{"formula": "gaseous GaF3(CO)", "case": "name: carbonyltrifluorogallium", "xc": "binary-encounter-Bethe (BEB) theory on G0W0 levels//ωB97X-D3(BJ)", "remark": "not checked against measurements", "Maxwellian-averaged ionization rate coefficient at an electron temperature of 2 eV [m³/s]": 2.5e-17, "Maxwellian-averaged ionization rate coefficient at an electron temperature of 3 eV [m³/s]": 4.2e-16, "Maxwellian-averaged ionization rate coefficient at an electron temperature of 5 eV [m³/s]": 4.7e-15, "Maxwellian-averaged ionization rate coefficient at an electron temperature of 10 eV [m³/s]": 3.7e-14}
{"formula": "H_Ru in RuAl(110) (Al/Ru-terminated, site depth 4.2 Å)", "case": "H relaxed to one side of the vacancy, including the energy of vacancy formation", "xc": "RPBE on rescaled rev-vdW-DF2 geometries", "remark": "the same calculation in rev-vdW-DF2 missed its lab check on pure metals", "E_subst(H_Ru) relative to ½ H2(g) and Ru(s) [eV]": 1.63}
{"formula": "a-GaZnO (Ga:Zn = 1:5)", "case": "O atom (neighbours Ga at 1.81 Å (which has 4 O), Zn at 1.95 Å (4 O), Zn at 1.95 Å (4 O); 3.18 Å from the defect) at an O vacancy holding one H (charge +1; as H on metal; the missing O was bonded to 1 Ga and 3 Zn; nearest metals Zn at 1.7 Å, Zn at 2.1 Å, Zn at 2.2 Å, Ga at 3.0 Å and Zn at 3.4 Å)", "xc": "LAK on r2SCAN geometries", "remark": "such values missed their lab check; a learned potential made the glass; the sign means little, as η is near 1", "oxygen-17 quadrupolar coupling C_Q [MHz]": -5.17, "quadrupolar asymmetry": 0.95}
{"formula": "diamond cubic Si", "sg": "Fd-3m", "case": "As on Si's site next to interstitial F, net spin 0 μB at charge +2 and 1 μB at charge +1", "xc": "DD-r2SCAN", "remark": "one charge is never the lowest (negative U); the pair isn't bound at some charges; such barriers missed their lab check, and real ones can be far lower", "E_b (Marcus), electron capture, q = +2 [eV]": 0.17, "classical h⁺ capture barrier (CCD curve crossing, q_initial = +1) [eV]": 0.11, "Marcus-theory energy barrier to hole capture, initial charge +1 [eV]": 0.32}
{"formula": "zincblende zinc selenide", "sg": "F-43m", "case": "Se-site N, defect charge of -1", "xc": "GGA-PBEsol", "onsite force constant Φ_ii of the nitrogen atom along any direction [eV/Å²]": 14.2}
{"formula": "bare, unpassivated (001) surface of the C54 polymorph of TiSi2", "case": "Ti atom (bonded to 4 O, and to 2 Si of the surface) of intact adsorbed Ti(OiPr)4, adsorbed at an areal density of 0.64/nm²", "xc": "r2SCAN ΔSCF on r2SCAN+rVV10 geometries", "remark": "its lab check passed, but had no case like this; the thin slab distorts; the surface is metastable, as it has a lower form; less sure for a transition metal in a compound", "ΔBE(Ti 2p3/2) vs. the substrate peak [eV]": 1.93, "Ti 2p3/2 XPS shift due to initial-state effects, measured from the substrate's own peak [eV]": 2.18, "final-state (screening) contribution to the Ti 2p3/2 binding energy shift from the substrate line [eV]": -0.25}
{"formula": "uncoated beta-Ga2O3(010)", "case": "ordered monolayer of the phosphonic acid C12H27O3P (R-PO(OH)2 → RPO3H* + H*, R = dodecyl, H* on a surface anion)", "xc": "rev-vdW-DF2", "remark": "not checked against measurements; the uncoated surface has a lower, rebuilt form; a small difference, which magnifies errors; at one density or more, protons moved, so the layer isn't quite the equation's product; at one density or more, includes a rearrangement of the surface", "differential reaction energy per molecule from 1.46 to 2.91 molecules/nm² (negative = favorable) [eV]": -4.3, "differential reaction energy per molecule from 2.91 to 4.37 molecules/nm² (negative = favorable) [eV]": -3.1}
{"formula": "amorphous Al2O3 with 7.2 OH per nm²", "case": "C atom (in C16H41N4Ta; bonded to 2 H, N and C; one of 6 alike) of reacted Ta(NtBu)(NEt2)3 (turned into C16H41N4Ta (with H2 from the slab, on O)), coverage 0.45 per nm²", "xc": "r2SCAN ΔSCF on r2SCAN+rVV10 geometries", "remark": "its lab check passed, but had no case like this; one small patch, and a learned potential made the glass; the surface is metastable, as it has a lower form; other products may be lower", "C 1s binding energy (referenced to the vacuum level of the adsorbate-free surface, calibrated to one measured line) [eV]": 290.82}
{"formula": "HZO (HfZrO4)", "sg": "P21", "case": "Zr-site Ag, ordered alloy", "xc": "HSE", "photoluminescence linewidth at 300 K for recombination of a conduction-band electron with the defect in charge state -2 [eV]": 0.67}
{"formula": "charge-compensated Er-doped tetragonal Hf0.5Zr0.5O2 (P42/nmc) with Er on 6.25% of cation sites and vacancies on 1.56% of O sites", "case": "ε_xx = ε_yy = 0% referred to the polar phase's (001) plane, this phase's own lowest-energy orientation, one SQS realization, Hf15Zr15Er2O63", "xc": "r2SCAN+rVV10", "remark": "the tetragonal cell is distorted, and is tetragonal only on average", "average bond length of O [Å]": 2.145}
{"formula": "Al2O3/In0.5Ga0.5As(001) stack (cation-terminated substrate)", "case": "In atom (bonded to 2 O at 2.15 to 2.21 Å and 2 As at 2.58 to 2.61 Å; 3.1 Å from the defect's centre; 0.6 Å into the In0.5Ga0.5As from the interface) at an O vacancy (charge +2; at the interface) in a stack", "xc": "HSE06 ΔSCF", "remark": "atoms' shifts narrowly missed their lab check; one small model of the interface; the alloy is an ordered stand-in", "In 3d binding energy minus its average over interior sites of the In0.5Ga0.5As without the defect [eV]": 1.05}
{"formula": "acid hydrolysis of the Ti–O bond in the TiO2 cluster model Ti(OH)3-OTi(OH)3 by aqueous H3O⁺", "case": "microsolvated by 6 additional H2O, c(etchant) = 1 mol/L, bond hydrolysis", "xc": "ωB97M-V/SMD//B3LYP-D4", "remark": "this method missed its lab check; the metal has fewer neighbors than in many solids, so may react far more easily than its film; the metal may hold too few waters; ωB97M-V's barriers on metals are below measured ones; forms with a further bridge, which can be much lower, were left out", "gas-phase electronic contribution to ΔG‡ at 25 °C [kJ mol⁻¹]": 68.6, "implicit solvation contribution to the free energy barrier at 25 °C [kJ mol⁻¹]": -17.1, "zero-point correction to the Gibbs free energy barrier at 25 °C [kJ mol⁻¹]": 2.7, "finite-temperature enthalpy correction to the Gibbs free energy barrier (without ZPVE) at 25 °C [kJ mol⁻¹]": -1.5, "entropy correction (-TΔS) to the Gibbs activation energy at 25 °C [kJ mol⁻¹]": -0.5}
{"formula": "the sublimation La2(OtBu)2(C5H5)4(s) → La2(OtBu)2(C5H5)4(g)", "case": "molecular crystal, space group P21/c, 2 formula units per primitive cell, hypothetical packing copied from the Er analogue", "xc": "rev-vdW-DF2", "remark": "this method missed its lab check on differences between like compounds; probably too high, as the crystal has no thermal expansion or disorder; a very soft mode may overstate the entropy and pressure", "Δ_subS at 298 K and 1 bar [J/(mol K)]": 256}
{"formula": "gaseous ZnHF", "case": "name: fluorohydridozinc", "xc": "binary-encounter-Bethe (BEB) theory on G0W0 levels//ωB97X-D3(BJ)", "remark": "not checked against measurements", "total ionisation cross section σ_ion for 15 eV electrons [Å²]": 0.309, "total ionisation cross section σ_ion for 20 eV electrons [Å²]": 1.16, "total ionisation cross section σ_ion for 30 eV electrons [Å²]": 2.56, "total ionisation cross section σ_ion for 50 eV electrons [Å²]": 3.92, "total ionisation cross section σ_ion for 70 eV electrons [Å²]": 4.45, "total ionisation cross section σ_ion for 100 eV electrons [Å²]": 4.67}
{"formula": "cristobalite-like germanium diselenide", "sg": "I-42d", "case": "Ge-site Ir, chemical potentials referenced to the elemental phases", "xc": "rev-vdW-DF2 with HSE06 band edges", "remark": "not checked against measurements", "E_form (E_F at midgap) [eV]": 1.59, "stable charge state q at midgap E_F [e]": -1}
{"formula": "an O vacancy near the interface of SiO2 on Si(110)", "case": "4.3 Å into the amorphous SiO2 from interface 1, at a site bonded to 2 Si", "xc": "HSE", "remark": "one site in one model; this method missed its lab check", "Fermi contact coupling of 29Si at the atom carrying the most spin, charge state +1 [MHz]": -1203.6}
{"formula": "C diffusion along the coincidence interface of Ir(111) with N-terminated wurtzite AlN(000-1)", "case": "4:3 lattice match, 30° rotation, strains of 1% and 1% in AlN", "xc": "r²SCAN", "remark": "this method missed its lab check; an idealized interface", "activation energy Q for diffusion parallel to [-101], incl. any defect formation [eV]": 0.98, "activation energy Q for diffusion parallel to [1-21], incl. any defect formation [eV]": 0.98, "activation energy difference relative to bulk diffusion, along the easiest direction [eV]": -0.57, "minimum Q_gb plus segregation energy, relative to lattice diffusion [eV]": -2.28}
{"formula": "amorphous SiBCN with 8% H (modelled as Si28B24N54C8H10)", "case": "reaction B-C + CH3OH → B-OCH3 + H-C of one molecule with one B-C bond, at one 1.53 Å bond picked for a low transition state, with the attacked B bonded to 2 N and 1 C, and the leaving C to 2 B and 2 Si at angles of 86°, 113° and 129° to the bond", "xc": "transition-state theory on r2SCAN+rVV10", "remark": "not checked against measurements; the glass is a bond-switching model; no tunnelling or back reaction", "base-10 logarithm of the ZPE-inclusive rate prefactor in s⁻¹ at 25 °C": 13.5, "base-10 logarithm of the ZPE-inclusive rate prefactor in s⁻¹ at 400 °C": 12.3, "base-10 logarithm of the ZPE-inclusive rate prefactor in s⁻¹ at 900 °C": 11.9}
{"formula": "diamond-cubic germanium", "sg": "Fd-3m", "case": "Nb substitutional", "xc": "HSE", "Nb off-site displacement, q = 0 [Å]": 0.25, "Nb off-site displacement, q = -1 [Å]": 0.12}
{"formula": "CoSi", "sg": "P213", "case": "P trapped at a vacancy of Co, P next to 6 Co and 4 Si, one Si atom moved from its own site to a site of Co", "xc": "RPBE on rescaled r2SCAN geometries", "remark": "not checked against measurements", "binding energy E_b between the vacancy and the P interstitial (zero-point vibrations omitted, positive if binding is favourable) [eV]": 3.10, "vacancy trap binding energy for the phosphorus interstitial (attraction positive, r2SCAN ZPVE included) [eV]": 3.11}
{"formula": "pristine Ru(0001) surface", "case": "reaction CCTBA → CO* + C11H10Co2O5* (dissociative adsorption), in-plane supercell area 1.01 nm²", "xc": "r2SCAN+rVV10", "change in the pre-reaction adsorption energy on including ZPE [eV]": 0.00, "ΔE_ZPE of the product state, referenced to the separated reactants [eV]": -0.11}
{"formula": "gas-phase Cu(dmap)2 + CH3 ⟶ Cu(CH3N(CH3)CH2C(CH3)O)(dmap) + CH4", "case": "dmap: 1-dimethylamino-2-propoxide", "xc": "ωB97M-V//ωB97X-D3(BJ)", "remark": "this method missed its lab check on transition metals' reaction enthalpies", "ΔH_rxn at 298 K [kJ mol⁻¹]": -168.1, "ΔG of reaction at 100 °C and 1 bar [kJ mol⁻¹]": -170.8, "ΔG of reaction at 200 °C and 1 bar [kJ mol⁻¹]": -170.9, "ΔG of reaction at 300 °C and 1 bar [kJ mol⁻¹]": -170.9, "ΔG of reaction at 400 °C and 1 bar [kJ mol⁻¹]": -170.7}
{"formula": "gas-phase dissociative ionization e⁻ + SbCl2(NEt2) → SbCl(NEt2)⁺ + Cl + 2 e⁻", "xc": "r2SCAN-D4//ωB97X-D3(BJ)", "remark": "not checked against measurements", "0 K thermochemical threshold energy [eV]": 10.06}
{"formula": "transition state of the gas-phase oxidative addition Ru(cymene) + CH3OH → RuH(cymene)(CH3O)", "case": "triplet path; cymene: p-cymene", "xc": "ωB97X-D3(BJ)", "breaking oxygen–hydrogen bond distance [Å]": 1.39, "MBO(O–H) for the breaking bond": 0.36, "interatomic distance R(Ru-O) of the incipient bond [Å]": 2.06, "Mayer bond order of the forming Ru-O bond": 0.47, "interatomic distance R(Ru-H) of the incipient bond [Å]": 1.66, "Mayer bond order of the forming Ru-H bond": 0.60}